Computed values

GaAl3BN5 (#160) by LDA -> CBM effective mass 0.40 m₀
Pb2SeBr2 (R-3m), -3.6% uniaxial strain along [1-100] by rev-vdW-DF2 -> CBM effective mass 0.26 m₀
phosphorus(III) fluoride (#173), pressure: 3 GPa by r2SCAN+D3(BJ) (remark: doubtful) -> CBM effective mass 1.67 m₀
chalcopyrite ZnSiP2 (I-42d), -1.6% biaxial strain in the (001) plane by mBJ -> CBM effective mass 0.36 m₀; vs lab value: unstrained ZnSiP2 (I-42d): electron mass = 0.11 m_e (300 K, Hall effect)
chalcopyrite magnesium germanium diarsenide, (100) in-plane biaxial strain of +2.4%, no out-of-plane cell relaxation by PBEsol -> CBM effective mass 0.05 m₀
In2GaAl2N5 (#119) by r2SCAN+rVV10 -> CBM effective mass 0.18 m₀
Sn2SSe3 (C2/m), C2/m order with 46% unlike pairs by r2SCAN+D3(BJ)-ATM -> CBM effective mass 0.56 m₀
CaGeSe2O8 (#166), lattice parameters set to CaGeS2O8 values by PBEsol -> CBM effective mass 0.44 m₀